Formula, Theory, Remark, Result
amorphous Al68Hf19Si13 oxide, r²SCAN+rVV10, a learned potential made the glass, harmonic vibrational heat capacity per unit mass at 100 K 0.175 J g⁻¹ K⁻¹; harmonic vibrational heat capacity per unit mass at 150 K 0.289 J g⁻¹ K⁻¹; harmonic vibrational heat capacity per unit mass at 200 K 0.387 J g⁻¹ K⁻¹; harmonic vibrational heat capacity per unit mass at 250 K 0.468 J g⁻¹ K⁻¹; harmonic vibrational heat capacity per unit mass at room temperature 0.532 J g⁻¹ K⁻¹; harmonic vibrational heat capacity per unit mass at 400 K 0.620 J g⁻¹ K⁻¹
Ti0.42Bi0.33Nb0.25O1.96 glass, r²SCAN+rVV10, a learned potential made the glass, harmonic vibrational heat capacity per unit mass at 100 K 0.171 J g⁻¹ K⁻¹; harmonic vibrational heat capacity per unit mass at 150 K 0.251 J g⁻¹ K⁻¹; harmonic vibrational heat capacity per unit mass at 200 K 0.313 J g⁻¹ K⁻¹; harmonic vibrational heat capacity per unit mass at 250 K 0.359 J g⁻¹ K⁻¹; harmonic vibrational heat capacity per unit mass at room temperature 0.392 J g⁻¹ K⁻¹; harmonic vibrational heat capacity per unit mass at 400 K 0.435 J g⁻¹ K⁻¹
amorphous In66Mg19Sn15 oxide, DFT-r2SCAN, a learned potential made the glass, DC dielectric constant 14.482
Hf0.37Ta0.27Te0.36O2.135 glass, r²SCAN+rVV10, a learned potential made the glass, mass per unit volume 7.191 g/cm³; Young's modulus 80.482 GPa; ⟨CN_cation⟩ 5.406; average bond length 2.031 Å; energy of formation from the elements -2.605 eV per atom